crystal & symmetry & system & method & remark & ¹³C Fermi contact term a [MHz] & axial component b of the carbon-13 hyperfine tensor (A∥ = a + 2b) [MHz] \\
\hline
4H-SiC & P63mc & B on Si's site next to interstitial C, 4H polytype, charge 0, spin 1/2, on the hexagonal site of Si, about Cs symmetry, nucleus: C with 1 C at 1.52 Å and 3 Si at 1.84 to 1.94 Å, 1.52 Å from the atom with the most spin & r2SCAN on HSE06 geometries & in a test radical the isotropic part was over 25% off the all-electron value & -22.3 & -0.69 \\